When Ru2Al3 (I4/mmm, no. 139) is calculated with r2SCAN with spin–orbit coupling + Boltzmann transport (remark: the same calculation in r2SCAN missed its lab check), the phonon-limited electrical resistivity along a at 673 K is 16.7 μΩ·cm, the electrical resistivity due to phonon scattering at 673 K, current along c is 57.4 μΩ·cm and the orientationally averaged phonon-limited resistivity at 673 K is 21.9 μΩ·cm.
When hcp Ca is calculated with r2SCAN + Boltzmann transport, the phonon-limited electrical resistivity along a at 673 K is 15.7 μΩ·cm, the electrical resistivity due to phonon scattering at 673 K, current along c is 13.0 μΩ·cm and the orientationally averaged phonon-limited resistivity at 673 K is 14.7 μΩ·cm.